DFT results

| formula | symmetry | system | theory | remark | result |
|---|---|---|---|---|---|
| CaO(100) surface | Fm$\bar{3}$m | 16.8 Å thick slab, relaxed (1×1) surface cell, cleaved between planes 2.40 Å apart, both surfaces terminated by Ca and O, O atom 2.36 Å below the topmost atom | r²SCAN | - | outward displacement from the ideal bulk position 0.01 angstrom; lateral displacement relative to the bulk-terminated position 0.00 angstrom; net Bader charge -1.51 e; d$_{min}$(O-Ca) 2.357 angstrom |
| ZrN(110) surface | Fm$\bar{3}$m | 16.2 Å thick slab, relaxed (1×1) surface cell, cleaved between planes 1.62 Å apart, both surfaces terminated by Zr and N, N atom 0.08 Å below the topmost atom | r²SCAN | r2SCAN probably overstates the clean faces' magnetism | outward displacement from the ideal bulk position -0.13 angstrom; lateral displacement relative to the bulk-terminated position 0.00 angstrom; net Bader charge -1.76 e; d$_{min}$(N-Zr) 2.14 angstrom; on-site magnetic moment m 0.01 Bohr magnetons |
| HfB2 | P6/mmm | (0001) surface, AlB2-type structure, 17.4 Å slab, relaxed in the 1×1 cell, cut between atomic planes 1.74 Å apart, with B outermost on one side and Hf on the other, on the side cut with Hf outermost, for the outermost Hf atom | r²SCAN | r2SCAN probably overstates the clean faces' magnetism | outward displacement from the ideal bulk position -0.04 angstrom; lateral displacement relative to the bulk-terminated position 0.00 angstrom; net Bader charge 0.94 e; d$_{min}$(Hf-B) 2.469 angstrom; on-site magnetic moment m 0.52 Bohr magnetons |
| Pd2Al3 | P-3m1 | (01-12) surface, D513 structure, 16.9 Å slab, relaxed in the 1×1 cell, cut between atomic planes 1.93 Å apart, with Pd and Al outermost on both sides, for the Al atom 0.39 Å below the outermost atom | r²SCAN | the indices depend on the axes' setting, which may be turned 180° about c from the usual one | outward displacement from the ideal bulk position -0.16 angstrom; lateral displacement relative to the bulk-terminated position 0.27 angstrom; net Bader charge 1.37 e; d$_{min}$(Al-Pd) 2.531 angstrom |
| SiC(11$\bar{2}$0) surface | P6$_{3}$mc | 4H polytype, 15.4 Å slab, relaxed in the (1×1) cell, cut between atomic planes 1.54 Å apart, Si and C both outermost on each face, for the Si atom 0.28 Å below the topmost atom | r²SCAN | - | outward displacement from the ideal bulk position -0.25 angstrom; lateral displacement relative to the bulk-terminated position 0.21 angstrom; net Bader charge 2.61 e; d$_{min}$(Si-C) 1.748 angstrom |
| Pt | Fm$\bar{3}$m | close-packed ledge of type A, with a fourfold microfacet, on (111)-oriented surfaces, vicinal (112), 6.4 Å terraces, step height 1 ML, no reconstruction, Pt site with CN = 7 for r$_{cut}$ = 3.32 Å | GGA-PBEsol | - | outward relaxation perpendicular to the vicinal surface relative to the bulk-terminated position -0.21 angstrom; average relative bond-length change Δd/d$_{bulk}$ -2.4 %; mean energy of the filled d states (E$_{F}$ set to zero) -2.65 eV |
| Rh | Fm$\bar{3}$m | kink in the [011]-oriented step on the (100) surface, vicinal model: unreconstructed (11 $\bar{2}$ 1), interkink distance = 8.0 Å, terrace width = 9.8 Å, Rh site average for coordination 10 within 3.20 Å | GGA-PBEsol | - | outward relaxation perpendicular to the vicinal surface relative to the bulk-terminated position 0.03 angstrom; average relative bond-length change Δd/d$_{bulk}$ -0.5 %; mean energy of the filled d states (E$_{F}$ set to zero) -2.75 eV |
| SiO$_{2}$(101) surface | P4$_{1}$2$_{1}$2 | α-cristobalite structure, 16.1 Å slab, relaxed in the 1×1 cell, cut between atomic planes 0.43 Å apart, with O outermost on both sides, for the Si atom 1.05 Å below the outermost atom | r²SCAN | may depend on the slab's thickness; the slab may have begun to change phase, so it may depend on the thickness; the clean faces are a reconstruction, which may need heat to form | outward displacement from the ideal bulk position 0.01 angstrom; lateral displacement relative to the bulk-terminated position 1.37 angstrom; net Bader charge 3.23 e; d$_{min}$(Si-O) 1.617 angstrom |
| VAl$_{3}$(101) surface | I4/mmm | D022 structure, 17.0 Å slab, relaxed in the 1×1 surface cell, cleaved between planes 0.85 Å apart, Al-terminated on both faces, on one of the two faces, Al atom 1.74 Å below the outermost atom | r²SCAN | r2SCAN probably overstates the clean faces' magnetism | outward displacement from the ideal bulk position 0.09 angstrom; lateral displacement relative to the bulk-terminated position 0.03 angstrom; net Bader charge -0.14 e; d$_{min}$(Al-Al) 2.69 angstrom; on-site magnetic moment m 0.05 Bohr magnetons |
| Ni | Fm-3m | A step (close-packed, with a square microfacet) on the (111) surface, unreconstructed, one layer high, from the vicinal (557) surface with terraces 12.0 Å wide, mean over the Ni atoms with 9 neighbours within 2.94 Å | GGA-PBEsol | - | outward relaxation perpendicular to the vicinal surface relative to the bulk-terminated position -0.04 angstrom; average relative bond-length change Δd/d$_{bulk}$ -0.6 %; mean energy of the filled d states (E$_{F}$ set to zero) -1.83 eV; on-site magnetic moment m 0.68 Bohr magnetons |
| ZrB2 | P6/mmm | (10-11) surface, AlB2-type structure, 17.4 Å slab, relaxed in the 1×1 cell, cut between atomic planes 1.45 Å apart, with B outermost on both sides, for the B atom 2.00 Å below the outermost atom | r²SCAN | - | outward displacement from the ideal bulk position 0.03 angstrom; lateral displacement relative to the bulk-terminated position 0.01 angstrom; net Bader charge -0.83 e; d$_{min}$(B-B) 1.829 angstrom |
| TaN | P-62m | (11-20) surface, ε-phase structure, 15.6 Å slab, relaxed in the 1×1 cell, cut between atomic planes 1.58 Å apart, with N outermost on one side and Ta on the other, on the side cut with Ta outermost, for the Ta atom 0.27 Å below the outermost atom | r²SCAN | may depend on the slab's thickness; r2SCAN probably overstates the clean faces' magnetism; the clean faces are a reconstruction, which may need heat to form | outward displacement from the ideal bulk position 0.28 angstrom; lateral displacement relative to the bulk-terminated position 1.46 angstrom; net Bader charge 1.67 e; d$_{min}$(Ta-N) 2.103 angstrom |
| NiSi$_{2}$(100) surface | Fm$\bar{3}$m | C1 (fluorite) structure, 16.2 Å slab, 1×1 relaxed cell, cleavage between planes spaced 1.35 Å, asymmetric slab with Si outermost on one face and Ni on the other, Ni-terminated face, Si site at 1.12 Å depth below the top atom | r²SCAN | - | outward displacement from the ideal bulk position 0.02 angstrom; lateral displacement relative to the bulk-terminated position 0.00 angstrom; net Bader charge 0.63 e; d$_{min}$(Si-Ni) 2.207 angstrom |
| MgAl$_{2}$O$_{4}$(111) surface | Fd$\bar{3}$m | spinel structure, 18.7 Å slab, relaxed in the 1×1 cell, a corrugated cut whose sides interlock by 0.65 Å, with Mg outermost on one side and O on the other, on the side cut with O outermost, for the O atom 2.40 Å below the outermost atom | r²SCAN | may depend on the slab's thickness | outward displacement from the ideal bulk position -0.05 angstrom; lateral displacement relative to the bulk-terminated position 0.03 angstrom; net Bader charge -1.66 e; d$_{min}$(O-Al) 1.813 angstrom; on-site magnetic moment m 0.00 Bohr magnetons |